formula, system, functional, remark, result
"La-substituted Pbca Hf0.5Zr0.5O2 (antipolar orthorhombic), La/(all cations) = 6.25%, compensating O vacancy site fraction = 1.56%", "Hf15Zr15La2O63 SQS supercell, one configuration, matched to the polar phase's (111) plane at 0% biaxial strain, own lowest-energy orientation", DFT-PBEsol, not checked against measurements, ΔE vs. polar Pca21 film -7.5 meV per formula unit
amorphous Al2O3 with 7.2 OH per nm², "reaction [C6H5S]* + Mo(CO)6 → [C6H5S]Mo(CO)5* + CO at a full inhibitor layer of benzenethiol (bound by PhSH + OH* → C6H5S* + H2O; 2.7 per nm²), 1.11 nm² cell", ωB97M-V//r2SCAN+rVV10, "not checked against measurements; from a constrained structure, not a true saddle; one patch of a glass that a learned potential made; the slab has a lower form", ETS − E(separated reactants) 0.52 eV; surface reaction barrier starting from the adsorbed state 1.43 eV
gas-phase dissociation SnMe(OMe)3⁺ → SnMe(OMe)2 + OCH3⁺ (rearranged), -, ωB97M-V//ωB97X-D3(BJ), not checked against measurements, dissociation energy at 0 K 1.47 eV
the reaction AlCl* + H* → Al* + HCl* on Al/Ni-terminated NiAl(110), -, rev-vdW-DF2, -, "stretched Al-Cl bond length in the TS geometry (bond breaking) 2.72 angstrom; transition-state Cl–H distance for the bond being formed 1.38 angstrom; rigid-slab imaginary frequency at the first-order saddle point, given as a positive number 78 cm^-1; q_Bader(ads) at the TS 0.64 e; zero-point vibrational energy correction to the forward reaction barrier -0.03 eV"
4H-SiC, "O_i–N_i pair, 4H host, defect with charge -1 and Cs point-group symmetry", DFT-r2SCAN, -, N–C bond length at the defect 1.416 angstrom; O–C bond length at the defect 1.430 angstrom; total spin moment m_spin 0 μ_B
amorphous In-Ga-Zn oxide (In:Ga:Zn = 1:2:1), hydroxyl's O at interstitial H (charge +1), LAK ΔSCF on r2SCAN geometries, "a learned potential made the glass; without the cell's charged background, about 0.2 eV higher per unit of positive charge; some sites include a lasting rearrangement of the glass", "mean O 1s binding energy of 15 sites minus that of all O atoms in the defect-free film 1.48 eV; O 1s binding energy minus its mean over O atoms in the defect-free film, lowest of 15 sites 0.92 eV; XPS binding-energy shift of O 1s from the oxygen average in the defect-free film (highest value among 15 sites) 2.46 eV"
gaseous CF4, partial pressure 10 Pa in 100 Pa of N2, unimolecular rate theory on CCSD(T)//PBE0-D3(BJ), the same calculation in ωB97M-V missed its lab check on main-group rates, "upper bound on the total one-step unimolecular decomposition rate constant, as log10(k/s⁻¹), at 100 °C -59.0; upper bound on the total one-step unimolecular decomposition rate constant, as log10(k/s⁻¹), at 200 °C -43.3; upper bound on the total one-step unimolecular decomposition rate constant, as log10(k/s⁻¹), at 300 °C -33.1; upper bound on the total one-step unimolecular decomposition rate constant, as log10(k/s⁻¹), at 400 °C -26.1"
the aqueous cleavage of the Ge-Ge bond of Ge(GeH3)(OH)2-GeH3 (a cluster model of germanium) by HF with acetic acid, "3 further explicit waters, etchant at 1 mol/L, its parts already together, associative path", LC-ωPBE-D3(BJ)/SMD//B3LYP-D4, this method missed its lab check, Gibbs free energy of the product complex relative to the separated reactants at 25 °C -10.1 kJ mol⁻¹